Calculated properties

With r²SCAN, we obtain for the (20$\bar{2}$3) symmetric tilt boundary about the [1$\bar{2}$10] axis in hexagonal close-packed Ti (remark: not checked against measurements; r2SCAN puts another bulk phase lower) a work of separation to the crystal's plain, relaxed faces of 3.28 J/m². Calculations on the (41$\bar{5}$3) twin in WC-type MoP with r²SCAN (remark: not checked against measurements) yield a work of separation to the crystal's plain, relaxed faces of 2.68 J/m² and a work of cleaving the perfect crystal on the boundary's planes of 4.61 J/m². With r²SCAN, we obtain for the (10$\bar{1}$3) symmetric tilt boundary about the [1$\bar{2}$10] axis in hexagonal close-packed Re (remark: not checked against measurements) a work of separation to the crystal's plain, relaxed faces of 6.39 J/m² and a work of cleaving the perfect crystal on the boundary's planes of 6.96 J/m². Calculations on the Σ9 (110) twist grain boundary in bcc Ta with r²SCAN (remark: not checked against measurements) yield a work of separation to the crystal's plain, relaxed faces of 4.57 J/m² and a work of cleaving the perfect crystal on the boundary's planes of 5.13 J/m². Calculations on the Σ73 (661)[1-10] symmetric tilt grain boundary in fcc Al with r²SCAN (remark: not checked against measurements) yield a work of separation to the crystal's plain, relaxed faces of 1.75 J/m² and a work of cleaving the perfect crystal on the boundary's planes of 2.23 J/m². With r²SCAN, we obtain for the (21-33) twin boundary in hcp Os (remark: not checked against measurements) a work of separation to the crystal's plain, relaxed faces of 5.67 J/m² and a work of cleaving the perfect crystal on the boundary's planes of 8.07 J/m². With r²SCAN, we obtain for the Σ25 (534)[11-2] symmetric tilt grain boundary in rock-salt TiN (remark: not checked against measurements) a work of separation to the crystal's plain, relaxed faces of 3.90 J/m² and a work of cleaving the perfect crystal on the boundary's planes of 6.39 J/m². With r²SCAN, we obtain for the Σ3 asymmetric tilt GB in fcc Au, (11$\bar{1}$) plane of one grain facing ($\bar{1}$$\bar{1}$5) of the other, tilt axis [1$\bar{1}$0] (remark: not checked against measurements; a lower structure may exist) a work of separation to the crystal's plain, relaxed faces of 1.68 J/m². Calculations on the Σ9 (114)[1-10] symmetric tilt grain boundary in rock-salt TiC with r²SCAN (remark: not checked against measurements) yield a work of separation to the crystal's plain, relaxed faces of 4.92 J/m² and a work of cleaving the perfect crystal on the boundary's planes of 6.77 J/m². Calculations on the Σ5 (430)/(100)[001] asymmetric tilt grain boundary in diamond-cubic Si with r²SCAN (remark: not checked against measurements) yield a work of separation to the crystal's plain, relaxed faces of 3.59 J/m² and a work of cleaving the perfect crystal on the boundary's planes of 4.03 J/m². With r²SCAN, we obtain for the Σ85 (760)[001] symmetric tilt grain boundary in fcc Ir (remark: not checked against measurements; a lower structure may exist; may depend on the cell's size) a work of separation to the crystal's plain, relaxed faces of 4.97 J/m². With r²SCAN, we obtain for the Σ25[11$\bar{2}$](534) STGB in BCC Nb (remark: not checked against measurements; may depend on the cell's size) a work of separation to the crystal's plain, relaxed faces of 4.05 J/m². With r²SCAN, we obtain for the Σ17 [001] symmetric tilt grain boundary on the (410) plane of rocksalt HfN (remark: not checked against measurements) a work of separation to the crystal's plain, relaxed faces of 1.99 J/m² and a work of cleaving the perfect crystal on the boundary's planes of 3.99 J/m². With r²SCAN, we obtain for the Σ17 (334)[1-10] symmetric tilt grain boundary in rock-salt MgO (remark: not checked against measurements) a work of separation to the crystal's plain, relaxed faces of 4.72 J/m² and a work of cleaving the perfect crystal on the boundary's planes of 7.03 J/m². With r²SCAN, we obtain for the (10$\bar{1}$1) symmetric tilt boundary about the [1$\bar{2}$10] axis in hexagonal close-packed Hf (remark: not checked against measurements) a work of separation to the crystal's plain, relaxed faces of 3.72 J/m² and a work of cleaving the perfect crystal on the boundary's planes of 3.90 J/m². Calculations on the (10$\bar{1}$4) twinning boundary in the WC-type phase of WC with r²SCAN (remark: not checked against measurements) yield a work of separation to the crystal's plain, relaxed faces of 6.88 J/m² and a work of cleaving the perfect crystal on the boundary's planes of 10.16 J/m². With r²SCAN, we obtain for the (211) twin boundary in rutile TiO2 (remark: not checked against measurements; may depend on the cell's size) a work of separation to the crystal's plain, relaxed faces of 1.76 J/m². Calculations on the (334)[1$\bar{1}$0] STGB in β-Sn with r²SCAN (remark: not checked against measurements; r2SCAN puts another bulk phase lower; a lower structure may exist; the boundary is a wide layer) yield a work of separation to the crystal's plain, relaxed faces of 0.72 J/m². With r²SCAN, we obtain for the (110) twin boundary in β-Ga2O3 (remark: not checked against measurements; a lower structure may exist) a work of separation to the crystal's plain, relaxed faces of 2.28 J/m². With r²SCAN, we obtain for the Σ61 (954)[-111] symmetric tilt grain boundary in fcc Rh (remark: not checked against measurements) a work of separation to the crystal's plain, relaxed faces of 3.95 J/m² and a work of cleaving the perfect crystal on the boundary's planes of 5.30 J/m². With r²SCAN, we obtain for the Σ83 (735)[11-2] symmetric tilt grain boundary in diamond-cubic C (remark: not checked against measurements) a work of separation to the crystal's plain, relaxed faces of 7.20 J/m² and a work of cleaving the perfect crystal on the boundary's planes of 11.72 J/m². With r²SCAN, we obtain for the (30$\bar{3}$4) twin in WC-type TaN (remark: not checked against measurements; a lower structure may exist) a work of separation to the crystal's plain, relaxed faces of 4.26 J/m². With r²SCAN, we obtain for the Σ59 (553)[1-10] symmetric tilt grain boundary in rock-salt ZrN (remark: not checked against measurements) a work of separation to the crystal's plain, relaxed faces of 3.03 J/m² and a work of cleaving the perfect crystal on the boundary's planes of 5.22 J/m². With r²SCAN, we obtain for the Σ35 (513)[11-2] symmetric tilt grain boundary in bcc W (remark: not checked against measurements) a work of separation to the crystal's plain, relaxed faces of 4.94 J/m² and a work of cleaving the perfect crystal on the boundary's planes of 7.86 J/m².